{"formula": "orthorhombic K₂PtS₂", "sg": "#71", "xc": "r2SCAN+rVV10", "minimum optical phonon frequency at q = 0 [1/cm]": 92, "max. Gamma-point phonon frequency (incl. LO/TO splitting) [1/cm]": 357}